Crystal & Symmetry & Case & Functional & Remark & Result \\
\hline
CoO$_3$Sr$_2$ & C2/m & - & r²SCAN & - & formation energy ΔE$_{cp}$ relative to the most competing phases 1 meV atom⁻¹ \\
Co$_2$SiZn & Fm$\bar{3}$m & - & r²SCAN & - & shear modulus of elasticity 100 GPa; E 260 GPa \\
TaTe$_6$Zr & P$\bar{1}$ & - & r²SCAN & - & theoretical energy band gap 0.00 eV \\
Na3YBr6 & P21/c & - & r²SCAN+rVV10 & - & min. optical phonon freq. 20 cm-1; highest Γ-point phonon frequency including LO–TO splitting 241 cm-1; Na vibrational wavenumber (in phase with its own images) 136 cm-1 \\
SbC$_2$H$_2$I$_3$ & R$\bar{3}$m & - & r²SCAN+D4 & - & magnetic moment 0.00 μB/atom \\
LiO$_6$SbTe & R3 & - & r²SCAN & - & energy separation between the highest and second-highest valence bands at the VBM k-point 0.11 eV \\
LiSrP & P63/mmc & temperature: 600, bands: hse06, carriers: electrons, doping: 19 & AMSET without the carriers' screening of phonons (r²SCAN's bands fitted to HSE06's, with spin-orbit coupling) & - & n-type Seebeck coefficient S (10¹⁹ cm⁻³, 600 K, AMSET) -418 uV/K \\
Mo$_3$Te$_3$Tl$_2$ & P$\bar{6}$m2 & - & r²SCAN+rVV10 & the magnetic order is undecided & magnetic moment 0.05 μB/atom \\
Bi$_2$Pd$_2$Te$_5$ & P$\bar{3}$m1 & - & r²SCAN & - & width of the spectral range with hyperbolic behavior 0.00 eV; metric chroma (C*) 1; perceptual lightness L* 91; colour coordinate a* 0.00; b* 1; smallest eigenvalue of the plasma frequency tensor 4.76 eV \\
Cl$_6$NZr$_4$ & P$\bar{3}$m1 & - & r²SCAN+rVV10, for the best-conducting or the mean polarisation & above a zero of ε1 at 1.17 eV that is too damped to count & lowest plasmon energy (best-conducting or mean polarization) 11.03 eV \\
Ag2TeI6 & P-31m & - & r²SCAN+D4 & - & CBM effective mass 0.71 m₀ \\
Cl$_2$O$_2$PtS$_2$Tm$_2$ & P$\bar{3}$m1 & - & vdW-DF-cx & - & density 6.82 g/cm^3; formation energy ΔE$_{cp}$ relative to the most competing phases 22 meV atom⁻¹ \\
Li5AgAs2 & P-4m2 & - & r²SCAN & - & CBM effective mass 0.28 m₀ \\
Ga$_2$Mg & Imma & - & isotropic Eliashberg theory in PBEsol & - & isotropic Eliashberg T$_c$ 4.4 K \\
B$_2$CLu & R$\bar{3}$m & - & r²SCAN & - & theoretical energy band gap 0.00 eV \\
PRh$_6$Sc$_2$ & Fm$\bar{3}$m & - & r²SCAN & - & density 8.96 g/cm^3; formation energy ΔE$_{cp}$ relative to the most competing phases -30 meV atom⁻¹; cohesive energy per atom 5.76 eV per atom; total density of states (TDOS) at E$_F$ 0.79 per eV per atom \\